Within transition-state theory on rev-vdW-DF2//r2SCAN+rVV10 (no better than guessing on published processes), the initial uptake of MoOF4 after the inhibitor aniline (100 Pa; a layer with a one-molecule gap in each cell wherever it stays) on bare TiN(100) versus amorphous SiO2 with 4.1 OH per nm² (at 10 Pa precursor) (remark: this method missed its lab check on sticking probabilities; first steps on ideal surfaces, not a film's selectivity; one patch of a glass that a learned potential made; the slab has a lower form; this approach missed its lab check on selectivity; uptake on TiN(100) may be too high) is found to have a log₁₀ of the uptake-rate ratio of TiN(100) to SiO2 at 250 °C of 0.7, a log₁₀ of the uptake-rate ratio of TiN(100) to SiO2 at 400 °C of 1.5 and a log₁₀ of the uptake-rate ratio of TiN(100) to SiO2 at 550 °C of 2.1.